Calculated properties

With rev-vdW-DF2//r²SCAN+rVV10, we obtain for the reaction Ru(tmm)(CO)3 → Ru(tmm)(CO)2* + CO (Ru(tmm)(CO)3 = tricarbonyl(trimethylenemethane)ruthenium) on Si0.5Ge0.5(100)-(2×1), with one H on each dimer atom (1.22 nm² cell) (remark: r2SCAN+rVV10 missed its lab check on barriers; one random arrangement of the alloy) an E_a from the adsorbed state of 1.66 eV and a transition-state level, with the zero of energy at the separated reactants of 1.28 eV.
With HSE06-D3(BJ)//r²SCAN+rVV10, we obtain for the reaction Ti(NMe2)4 → Ti(NMe2)3* + NMe2* (Ti(NMe2)4 = tetrakis(dimethylamido)titanium) on amorphous HfO₂ with 6.7 OH/nm² (1.19 nm² of surface per supercell) (remark: r2SCAN+rVV10 missed its lab check on barriers; a lower path may exist; includes a rearrangement of the surface; one patch of a glass that a learned potential made) an E_a from the adsorbed state of 0.98 eV.
With rev-vdW-DF2//r²SCAN+rVV10, we obtain for the etch step (*Si)2(*SiCl)Si• + CH3Cl(g) → (*Si)2(*SiCl)SiCl + CH3(g) (the dangling bond taking Cl from CH3Cl) on (2×1) Si(100) with Cl on every dimer atom, one each (periodic surface cell, 1.18 nm² in area) (remark: r2SCAN+rVV10 missed its lab check on barriers; semilocal DFT tends to lower or remove radicals' barriers) an intrinsic activation energy (relative to the adsorbed reactant) of 0.21 eV, a relative energy of the transition state, with the separated reactants as zero of -0.07 eV, a reverse barrier height referenced to the adsorbed products of 0.36 eV and an effective activation energy E_a,eff (largest uphill climb from any state to a later one, desorption included) of 0.21 eV.
Calculations on the reaction Be (adatom) + Al (top layer) → Be (top layer) + Al (adatom) (an adatom's exchange into the top layer) on clean AlN(10-10) (1.23 nm² cell) with rev-vdW-DF2//r²SCAN+rVV10 (remark: not checked against measurements) yield an E_act of 1.06 eV and an activation energy of the reverse reaction of 1.82 eV.